{"formula": "HfSiO4", "sg": "I41/amd", "case": "F on O's site next to a vacancy of O, charge 0, spin 1/2, about Cs symmetry, nucleus: F with 2 Hf at 2.06 to 2.27 Å and 1 Si at 2.35 Å, part of the defect, 2.35 Å from the atom with the most spin", "xc": "r²SCAN on HSE06 geometries", "remark": "this charge is never the stable one; in a test radical the isotropic part was over 25% off the all-electron value", "isotropic ¹⁹F hyperfine coupling constant [MHz]": 536, "anisotropic hf coupling A_aniso of ¹⁹F (A∥ = A_iso + 2A_aniso) [MHz]": 53.1}
{"formula": "monoclinic zirconia", "case": "F_O–F_O complex, charge +1, spin 1/2, on the O site with 3 Zr at a mean 2.09 Å and the O site with 3 Zr at a mean 2.09 Å, about C1 symmetry, nucleus: F with 3 Zr at 2.15 to 2.29 Å, part of the defect, 2.21 Å from the atom with the most spin", "xc": "hybrid DFT (HSE06)", "remark": "in a test radical the isotropic part was over 25% off the all-electron value", "isotropic ¹⁹F hyperfine coupling constant [MHz]": 5.26, "anisotropic hf coupling A_aniso of ¹⁹F (A∥ = A_iso + 2A_aniso) [MHz]": 24.4}
{"formula": "MgO", "sg": "Fm-3m", "case": "F on O's site next to F on O's site, charge +1, spin 1/2, about D2h symmetry, nucleus: F with 4 Mg at 2.03 to 2.19 Å, part of the defect, 2.4 Å from the atom with the most spin, mean of 2 alike", "xc": "DD-PBE0 on HSE06 geometries", "remark": "this charge is never the stable one", "isotropic ¹⁹F hyperfine coupling constant [MHz]": 1681, "anisotropic hf coupling A_aniso of ¹⁹F (A∥ = A_iso + 2A_aniso) [MHz]": 55.2, "spin-up minus spin-down electron count in the atom's Voronoi cell [electrons]": 0.105}
{"formula": "α-alumina", "sg": "R-3c, rhombohedral", "case": "Ca_Al–F_O complex, charge +2, spin 1, about C1 symmetry, nucleus: F with 2 Al at 1.84 to 2.01 Å and 1 Ca at 2.10 Å, part of the defect, 5.7 Å from the atom with the most spin", "xc": "hybrid DFT (HSE06)", "remark": "in a test radical the isotropic part was over 25% off the all-electron value", "isotropic ¹⁹F hyperfine coupling constant [MHz]": -0.65, "anisotropic hf coupling A_aniso of ¹⁹F (A∥ = A_iso + 2A_aniso) [MHz]": 0.60}